First-principles data

We ran r²SCAN on ordered Ba0.5Sr0.5F2 (P4/mmm) and found that its centre of gravity of the occupied Ba p-orbital PDOS is -8.08 eV.
When Al2Rh2V (P4mm) is calculated with r²SCAN, the computed VBM–CBM gap is 0.00 eV.
We ran PBE on K3Au5In (Imma) and found that its theoretical density is 8.31 g/cc, its signed distance to the hull of all other phases (positive above) is -4 meV/atom, its E_coh is 2.57 eV atom⁻¹ and its density of states at the Fermi energy is 0.29 per eV per atom.
When SiBPO6 (C2) is calculated with r²SCAN, the volume per atom is 11.6 Å3/atom.
When HfTi2O6 (P-3) is calculated with r2SCANh, the net magnetic moment μ is 0.00 μB/atom.
When CuBa2F6 (Cmce) is calculated with r2SCAN+rVV10, the ΔEf is -3.48 eV atom⁻¹.
We ran r2SCAN+D4 on SbNS2Cl6 (Immm) and found that its net magnetic moment μ is 0.00 μB/atom.
We ran r²SCAN on K2SeS2 (P21) and found that its theoretical density is 2.54 g/cc, its signed distance to the hull of all other phases (positive above) is 23 meV/atom and its E_coh is 2.96 eV atom⁻¹.